Computed values

- Ba4AuSe3 (Pm-3m), 197Au nuclear gamma resonance (NGR) spectrum: r2SCAN+rVV10 gold quadrupole splitting Δ 0.00 mm/s
- NbPtTe5 (Cmcm): r2SCAN+rVV10 spectral reflectance R(λ) at 450 nm 42 %, spectral reflectance R(λ) at 550 nm 45 %, spectral reflectance R(λ) at 633 nm 43 %, spectral reflectance R(λ) at 650 nm 44 %
- CaMg3Al8 (P3m1): r²SCAN (remark: metallic, and in good metals electrons carry most of the heat) bulk modulus divided by modulus of rigidity 2.18, longitudinal acoustic velocity 6.67 km s⁻¹, transverse acoustic velocity 3.56 km s⁻¹, Debye-averaged speed of sound 3.97 km s⁻¹, θD 443 K, minimum lattice thermal conductivity 1.1 W m-1 K-1
- Ba2Al2Sn5 (P4/mmm): r²SCAN mean atoms-in-molecules (AIM) charge on Ba 1.15 e, mean atoms-in-molecules (AIM) charge on Al 0.29 e, mean atoms-in-molecules (AIM) charge on Sn -0.58 e
- CaZrSb (I4/mmm): r2SCAN+rVV10 imaginary dielectric function ε2 (interband only) at 0.5 eV 26, imaginary dielectric function ε2 (interband only) at 0.75 eV 18, imaginary dielectric function ε2 (interband only) at 1 eV 12, imaginary dielectric function ε2 (interband only) at 1.25 eV 7.6, imaginary dielectric function ε2 (interband only) at 1.5 eV 11, imaginary dielectric function ε2 (interband only) at 2 eV 7.1
- MgMo4Rh5 (P4/mmm): r²SCAN spectral reflectance R(λ) at 450 nm 65 %, spectral reflectance R(λ) at 550 nm 67 %, spectral reflectance R(λ) at 633 nm 66 %, spectral reflectance R(λ) at 650 nm 66 %
- TiRh4Zn3 (P4/mmm): r²SCAN calculated energy band gap 0.00 eV
- Sc5As2P2 (Cmce): r²SCAN total magnetic moment per atom 0.23 μB/atom
- Ca2Mg5Si8O22F2 (C2/m): GW (G0W0 from r2SCAN) calculated energy band gap 8.76 eV
- PdPO4·H2O (C2/c): r2SCAN shifted to the HSE06 gap nb(589 nm) 2.14, refractive index for 589 nm light polarised at an angle of 19° to the a-axis 2.22, principal index of refraction at λ = 589 nm with vibration direction 41° from c 2.38
- BaMgIrIn2 (P4/mmm): r²SCAN σ_abs/V for a small spherical nanoparticle in water at λ = 400–700 nm 12 μm²/μm³, σ_abs/V for a small spherical nanoparticle in water at λ = 700–1350 nm 4.3 μm²/μm³
- NbCoPd (Cmcm): r²SCAN Nb-4d N(EF) per eV per Nb atom 0.69, Co-3d N(EF) per eV per Co atom 0.53, Pd-4d N(EF) per eV per Pd atom 0.18